{"formula": "tetragonal MgTa₄Rh₅", "sg": "P4/mmm", "xc": "DFT-r2SCAN", "C_abs/V of a small sphere in water (400–700 nm) [μm²/μm³]": 13, "C_abs/V of a small sphere in water (700–1350 nm) [μm²/μm³]": 5.7}